Computed values

Within HISS, interstitial-type O defect near the boundary of non-crystalline Al2O3 on non-crystalline InGaZn4O7 (0.1 Å into the amorphous Al2O3 from interface 1, bonded to 2 O at charge +2, bonded to 2 Al + 3 Zn at charge -2) (remark: one site in one model; a metastable level in HSE06; its depth differs with its charge; the same calculation in HSE06 missed its lab check) is found to have an ε(+2/+1) − E_VBM, a-InGaZn4O7 of 1.13 eV.
Sc replacing Hf near the interface of an amorphous HfO2 layer on amorphous InGaZn4O7 (0.7 Å into the amorphous HfO2 from interface 1, at a site bonded to 5 O) was studied in hybrid DFT (HSE06) (remark: one site in one model; involves a charge at which the stack's own anions bond to each other; this method missed its lab check), where its ε(+1/-1) − E_VBM, a-InGaZn4O7 equals 1.53 eV, its trap depth below the conduction band of amorphous InGaZn4O7, +1/-1 transition equals 0.95 eV, its ε(+1/-1) − E_VBM, a-HfO2 equals 1.25 eV and its trap depth below the conduction band of amorphous HfO2, +1/-1 transition equals 4.30 eV.